Relaxed structures from a DFT study of Cu substituting for Al at the coincidence interface of NiAl(110) with Si-terminated 3C-SiC(111)

They can include metastable forms and reference structures, such as a clean host or a free molecule. Learned potentials proposed many of the starting structures, and made any amorphous part.

A slab (Al59C56CuNi60Si56, net moment 13.5 μB), relaxed in r2SCAN with the first 48 atoms held:
232
Lattice="0 8.0993 0 -14.3177 0 0 0 0 33.24" pbc="T T F"
Si -14.271 0.016 14.029
Si -2.995 0.574 14.04
Si -0.983 2.911 14
Si -4.018 3.498 13.998
Si -13.252 5.197 14.044
Si -1.98 5.768 14.022
Si -5.034 6.35 14.031
Si -8.126 6.944 14.022
Si -6.059 1.154 14.105
Si -9.154 1.729 14.142
Si -12.248 2.318 14.051
Si -7.07 4.089 14.058
Si -10.185 4.643 14.057
Si -11.228 7.547 14.056
C -2.678 2.324 14.635
C -5.705 2.917 14.592
C -0.622 4.632 14.622
C -3.672 5.217 14.618
C -12.92 6.954 14.571
C -1.64 7.537 14.625
C -4.682 0.003 14.721
C -10.888 1.192 14.744
C -13.958 1.771 14.692
C -8.787 3.513 14.713
C -11.867 4.051 14.686
C -6.752 5.821 14.674
C -9.829 6.373 14.699
C -7.776 0.564 14.789
Al -10.721 2.905 16.445
Ni -0.546 0.825 16.458
Ni -3.714 1.017 16.47
Al -13.605 2.851 16.503
Al -2.242 3.004 16.506
Al -5.167 3.062 16.527
Ni -9.293 4.966 16.465
Al -13.447 6.874 16.506
Al -2.092 6.977 16.52
Al -7.948 3.015 16.563
Ni -12.108 4.766 16.646
Ni -0.666 4.854 16.634
Ni -3.642 5.084 16.633
Ni -6.503 5.178 16.638
Al -10.624 6.894 16.598
Al -7.863 7.052 16.592
Al -5.022 7.127 16.579
Ni -11.882 0.852 16.651
Ni -6.678 0.978 16.685
Ni -9.283 0.918 16.761
Si -3.042 0.544 6.5
Si -6.113 1.128 6.512
Si -9.175 1.709 6.521
Si -12.237 2.284 6.515
Si -0.993 2.858 6.503
Si -4.07 3.438 6.506
Si -7.135 4.019 6.519
Si -10.193 4.599 6.524
Si -13.256 5.174 6.51
Si -2.016 5.751 6.498
Si -5.09 6.333 6.503
Si -8.154 6.917 6.517
Si -11.215 7.493 6.516
Si -14.284 8.065 6.504
C -7.809 0.559 7.125
C -10.872 1.136 7.125
C -13.941 1.709 7.106
C -2.697 2.289 7.099
C -5.767 2.87 7.12
C -8.83 3.449 7.134
C -11.891 4.026 7.123
C -0.644 4.603 7.098
C -3.719 5.183 7.098
C -6.787 5.764 7.114
C -9.85 6.344 7.125
C -12.915 6.918 7.112
C -1.67 7.495 7.097
C -4.742 8.076 7.104
Si -7.803 0.566 9.028
Si -10.869 1.142 9.027
Si -13.94 1.716 9.009
Si -2.695 2.296 9.003
Si -5.763 2.876 9.024
Si -8.824 3.454 9.037
Si -11.888 4.032 9.027
Si -0.64 4.611 9.002
Si -3.714 5.191 9.002
Si -6.781 5.772 9.017
Si -9.845 6.351 9.027
Si -12.912 6.924 9.015
Si -1.666 7.501 9.002
Si -4.737 8.082 9.008
C -12.569 0.569 9.634
C -1.327 1.146 9.613
C -4.396 1.723 9.628
C -13.592 3.458 9.622
C -2.342 4.041 9.605
C -5.414 4.623 9.625
C -8.479 5.202 9.642
C -11.542 5.778 9.64
C -0.294 6.355 9.62
C -3.367 6.934 9.616
C -6.436 7.514 9.634
C -9.501 8.096 9.649
C -7.46 2.304 9.659
C -10.522 2.881 9.658
Si -9.499 0.006 11.547
Si -12.573 0.575 11.53
Si -1.327 1.154 11.508
Si -4.392 1.73 11.529
Si -13.593 3.47 11.517
Si -2.339 4.053 11.498
Si -5.405 4.628 11.521
Si -8.472 5.2 11.536
Si -11.544 5.78 11.538
Si -0.29 6.361 11.52
Si -3.358 6.941 11.515
Si -6.424 7.523 11.53
Si -7.451 2.308 11.567
Si -10.518 2.886 11.561
C -14.276 0.018 12.13
C -3.024 0.584 12.137
C -0.978 2.897 12.111
C -4.033 3.479 12.106
C -13.238 5.202 12.132
C -1.989 5.793 12.116
C -5.059 6.376 12.135
C -8.129 6.953 12.147
C -6.089 1.149 12.18
C -9.153 1.736 12.214
C -12.23 2.316 12.158
C -7.105 4.06 12.154
C -10.169 4.632 12.162
C -11.192 7.531 12.16
Al -2.141 0.928 18.433
Ni -0.651 6.975 18.45
Al -13.555 0.882 18.5
Al -5.041 0.973 18.535
Ni -0.726 2.916 18.514
Ni -6.505 3.006 18.519
Ni -3.637 2.978 18.471
Al -2.143 4.975 18.549
Ni -12.105 6.944 18.514
Ni -3.557 7.025 18.527
Ni -12.136 2.877 18.555
Ni -9.332 2.938 18.552
Al -13.569 4.924 18.569
Al -10.701 4.937 18.574
Al -7.903 4.995 18.582
Al -5.036 5.017 18.58
Ni -9.277 7.006 18.615
Ni -6.455 7.057 18.614
Al -10.705 0.899 18.679
Al -7.894 0.951 18.699
Ni -3.56 0.915 20.499
Ni -0.716 0.933 20.486
Al -2.154 2.94 20.546
Al -2.122 7.004 20.548
Ni -12.183 0.933 20.606
Ni -6.42 0.908 20.625
Al -13.605 2.937 20.571
Al -10.736 2.948 20.617
Al -5.011 2.949 20.568
Al -7.872 2.957 20.615
Ni -12.17 4.963 20.581
Ni -9.308 4.976 20.592
Ni -6.437 4.982 20.589
Ni -3.564 4.97 20.58
Ni -0.711 4.967 20.575
Al -13.594 6.995 20.559
Al -10.743 6.986 20.623
Al -7.867 6.994 20.648
Al -4.985 7.005 20.595
Ni -9.306 0.918 20.697
Al -13.624 0.921 22.589
Al -10.761 0.922 22.644
Al -7.85 0.921 22.643
Al -4.974 0.921 22.596
Al -2.137 0.92 22.552
Ni -12.186 2.948 22.643
Ni -9.308 2.935 22.648
Ni -6.412 2.938 22.633
Ni -3.565 2.954 22.614
Ni -0.716 2.952 22.62
Al -13.603 4.973 22.606
Al -10.739 4.972 22.621
Al -7.867 4.967 22.619
Al -4.998 4.966 22.6
Al -2.139 4.97 22.596
Ni -12.189 7.004 22.636
Ni -3.562 6.985 22.63
Ni -0.715 6.989 22.607
Ni -9.311 7.006 22.664
Ni -6.409 6.99 22.66
Ni -12.192 0.922 24.635
Ni -9.307 0.918 24.638
Ni -6.41 0.916 24.614
Ni -3.555 0.919 24.586
Ni -0.721 0.921 24.599
Al -13.611 2.946 24.649
Al -7.861 2.94 24.642
Al -2.142 2.938 24.628
Ni -12.18 4.964 24.624
Ni -9.292 4.97 24.629
Ni -6.436 4.975 24.603
Ni -3.553 4.972 24.6
Ni -0.726 4.964 24.631
Al -13.61 6.99 24.644
Al -2.133 6.999 24.63
Al -10.741 2.949 24.658
Al -4.993 2.955 24.66
Al -10.747 6.989 24.659
Al -7.865 7 24.654
Al -4.988 6.983 24.676
Ni -6.452 2.923 26.548
Ni -3.54 2.923 26.546
Ni -12.178 2.941 26.563
Ni -9.292 2.946 26.556
Ni -0.728 2.952 26.559
Cu -4.996 4.973 26.632
Ni -12.18 6.993 26.563
Ni -9.3 6.992 26.562
Ni -6.454 7.022 26.558
Ni -3.528 7.02 26.553
Ni -0.721 6.986 26.557
Al -13.616 0.92 26.748
Al -10.739 0.92 26.748
Al -7.859 0.922 26.744
Al -4.989 0.921 26.726
Al -2.14 0.922 26.742
Al -13.606 4.968 26.743
Al -10.731 4.968 26.74
Al -7.817 4.969 26.741
Al -2.192 4.969 26.744

A slab (Al59C56CuNi60Si56, net moment 12.6 μB), relaxed in r2SCAN with the first 48 atoms held:
232
Lattice="0 8.0993 0 -14.3177 0 0 0 0 33.24" pbc="T T F"
Si -14.271 0.016 14.029
Si -2.995 0.574 14.04
Si -0.983 2.911 14
Si -4.018 3.498 13.998
Si -13.252 5.197 14.044
Si -1.98 5.768 14.022
Si -5.034 6.35 14.031
Si -8.126 6.944 14.022
Si -6.059 1.154 14.105
Si -9.154 1.729 14.142
Si -12.248 2.318 14.051
Si -7.07 4.089 14.058
Si -10.185 4.643 14.057
Si -11.228 7.547 14.056
C -2.678 2.324 14.635
C -5.705 2.917 14.592
C -0.622 4.632 14.622
C -3.672 5.217 14.618
C -12.92 6.954 14.571
C -1.64 7.537 14.625
C -4.682 0.003 14.721
C -10.888 1.192 14.744
C -13.958 1.771 14.692
C -8.787 3.513 14.713
C -11.867 4.051 14.686
C -6.752 5.821 14.674
C -9.829 6.373 14.699
C -7.776 0.564 14.789
Al -10.721 2.905 16.445
Ni -0.546 0.825 16.458
Ni -3.714 1.017 16.47
Al -13.605 2.851 16.503
Al -2.242 3.004 16.506
Al -5.167 3.062 16.527
Ni -9.293 4.966 16.465
Al -13.447 6.874 16.506
Al -2.092 6.977 16.52
Al -7.948 3.015 16.563
Ni -12.108 4.766 16.646
Ni -0.666 4.854 16.634
Ni -3.642 5.084 16.633
Ni -6.503 5.178 16.638
Al -10.624 6.894 16.598
Al -7.863 7.052 16.592
Al -5.022 7.127 16.579
Ni -11.882 0.852 16.651
Ni -6.678 0.978 16.685
Ni -9.283 0.918 16.761
Cu -9.513 8.074 4.787
Si -3.042 0.547 6.498
Si -6.126 1.126 6.536
Si -9.188 1.641 6.497
Si -12.227 2.275 6.543
Si -0.99 2.86 6.503
Si -4.072 3.439 6.504
Si -7.142 4.016 6.5
Si -10.194 4.603 6.541
Si -13.248 5.174 6.502
Si -2.016 5.754 6.494
Si -5.096 6.34 6.49
Si -8.207 6.961 6.489
Si -11.149 7.514 6.49
Si -14.276 8.07 6.493
C -13.941 1.71 7.107
C -2.697 2.292 7.096
C -5.77 2.875 7.114
C -8.836 3.416 7.087
C -11.892 4.025 7.126
C -0.64 4.608 7.091
C -3.723 5.188 7.089
C -6.813 5.78 7.061
C -12.885 6.928 7.064
C -1.665 7.497 7.09
C -4.742 8.077 7.103
C -7.796 0.562 7.184
C -10.881 1.141 7.187
C -9.852 6.325 7.181
Si -13.94 1.715 9.011
Si -2.696 2.297 9.001
Si -5.766 2.878 9.02
Si -8.826 3.442 9.018
Si -11.887 4.033 9.031
Si -0.638 4.613 8.997
Si -3.715 5.194 8.995
Si -6.791 5.777 8.991
Si -12.9 6.929 8.995
Si -1.664 7.503 8.996
Si -4.738 8.082 9.008
Si -7.8 0.565 9.054
Si -10.871 1.143 9.056
Si -9.846 6.346 9.052
C -12.573 0.566 9.642
C -1.328 1.147 9.611
C -4.398 1.725 9.625
C -13.593 3.458 9.622
C -2.343 4.044 9.6
C -5.419 4.629 9.61
C -8.475 5.191 9.636
C -11.547 5.778 9.647
C -0.286 6.358 9.605
C -3.365 6.934 9.613
C -6.433 7.507 9.639
C -7.46 2.307 9.665
C -10.52 2.884 9.666
C -9.501 8.094 9.672
Si -12.576 0.573 11.534
Si -1.329 1.154 11.507
Si -4.393 1.73 11.527
Si -13.593 3.47 11.517
Si -2.34 4.055 11.494
Si -5.407 4.631 11.514
Si -8.469 5.196 11.533
Si -11.547 5.781 11.541
Si -0.287 6.363 11.514
Si -3.356 6.942 11.513
Si -6.422 7.518 11.532
Si -9.499 0.005 11.557
Si -7.451 2.311 11.569
Si -10.516 2.889 11.564
C -14.278 0.018 12.131
C -3.025 0.584 12.136
C -0.98 2.897 12.111
C -4.034 3.48 12.101
C -13.24 5.202 12.133
C -1.987 5.794 12.112
C -5.056 6.375 12.136
C -8.128 6.949 12.149
C -6.09 1.148 12.179
C -9.152 1.737 12.219
C -12.23 2.316 12.158
C -7.103 4.061 12.156
C -10.168 4.634 12.163
C -11.194 7.53 12.165
Al -2.144 0.928 18.433
Ni -0.653 6.976 18.448
Al -13.556 0.882 18.499
Al -5.041 0.974 18.535
Ni -0.73 2.916 18.512
Ni -6.502 3.007 18.519
Ni -3.639 2.979 18.471
Ni -12.105 6.943 18.514
Ni -3.56 7.024 18.527
Ni -12.135 2.878 18.554
Ni -9.328 2.938 18.551
Al -13.573 4.924 18.568
Al -10.697 4.937 18.573
Al -7.898 4.996 18.586
Al -5.035 5.017 18.585
Al -2.147 4.975 18.552
Ni -9.273 7.007 18.614
Ni -6.451 7.056 18.615
Al -10.704 0.899 18.677
Al -7.891 0.951 18.699
Ni -3.565 0.917 20.498
Ni -0.721 0.933 20.484
Al -2.159 2.941 20.547
Al -2.128 7.005 20.548
Ni -12.183 0.934 20.602
Ni -6.414 0.91 20.625
Al -13.609 2.938 20.565
Al -10.732 2.949 20.611
Al -7.866 2.959 20.616
Al -5.01 2.951 20.572
Ni -12.169 4.963 20.572
Ni -9.3 4.977 20.594
Ni -6.431 4.983 20.606
Ni -3.568 4.972 20.598
Ni -0.719 4.968 20.578
Al -13.597 6.996 20.553
Al -10.74 6.987 20.617
Al -7.861 6.994 20.649
Al -4.985 7.005 20.6
Ni -9.301 0.919 20.692
Al -2.14 0.922 22.549
Al -13.628 0.923 22.581
Al -10.756 0.924 22.636
Al -7.848 0.923 22.639
Al -4.974 0.923 22.605
Ni -12.187 2.949 22.628
Ni -9.302 2.939 22.64
Ni -6.406 2.942 22.638
Ni -3.571 2.957 22.619
Ni -0.721 2.956 22.612
Al -13.603 4.976 22.592
Al -10.741 4.974 22.607
Al -7.849 4.969 22.639
Al -4.997 4.968 22.639
Al -2.153 4.972 22.616
Ni -12.189 7.009 22.622
Ni -3.568 6.985 22.636
Ni -0.72 6.989 22.599
Ni -9.306 7.006 22.656
Ni -6.402 6.99 22.665
Ni -12.191 0.924 24.622
Ni -9.303 0.921 24.634
Ni -6.418 0.92 24.611
Ni -3.548 0.922 24.583
Ni -0.724 0.924 24.596
Al -13.607 2.945 24.633
Al -10.744 2.948 24.641
Al -2.135 2.948 24.619
Al -7.868 2.951 24.633
Ni -12.179 4.966 24.609
Ni -9.314 4.972 24.606
Ni -0.706 4.966 24.611
Al -13.606 6.996 24.629
Al -10.75 6.995 24.643
Al -7.872 6.994 24.644
Al -2.126 6.995 24.62
Al -4.992 2.959 24.689
Ni -6.407 4.978 24.683
Ni -3.578 4.975 24.676
Al -4.988 6.985 24.704
Ni -9.318 2.945 26.548
Ni -6.52 2.919 26.54
Ni -3.473 2.918 26.536
Ni -6.523 7.034 26.547
Ni -3.459 7.033 26.543
Ni -0.696 6.994 26.549
Ni -12.177 2.943 26.551
Ni -0.701 2.95 26.551
Ni -12.178 6.998 26.55
Ni -9.323 7.001 26.555
Al -13.607 0.923 26.741
Al -10.746 0.924 26.741
Al -7.875 0.926 26.749
Al -4.988 0.924 26.7
Al -2.124 0.926 26.748
Al -13.592 4.971 26.735
Al -10.744 4.971 26.733
Al -7.892 4.973 26.719
Al -2.121 4.971 26.724
